DFT results

Compound, Symmetry, Case, Method, Remark, Result
CdHgSTe, Pmm2, +0.5% biaxial strain in the (001) plane, GGA-PBE, -, volume 31.3 Å³ per atom
I₄LiV, -, 2D sheet, AM05, not the ground state; doubtful, density of states within about 0.4 eV of the Fermi level 0.603 states/eV per atom
Ge₂SeTe, -, "2D sheet, +1% uniaxial strain along the shortest lattice vector", GGA-PBE, -, electron effective mass 0.12 electron masses
defect chalcopyrite CdGa₂Te₄, -, "(001) plane strained biaxially by +3.6%, remaining dimensions unchanged", r2SCAN+D3(BJ), -, "energy relative to the unstrained cell 16.03 meV/atom; mean in-plane stress, positive in tension 2.058 GPa"
Cu₃In₂Ni₃Sb₂, No. 25, -, LAK, -, density of states within about 0.2 eV of the Fermi level 0.356 states/eV per atom
FO₅V₃, No. 7, -, r²SCAN, -, magnetic moment 0.44 μB per atom
Pd2Au, Cmcm, -, r²SCAN, -, theoretical band gap 0.00 eV
AlTi, No. 187, under 12 GPa pressure, GGA-PBEsol, -, volume 14.8 Å³ per atom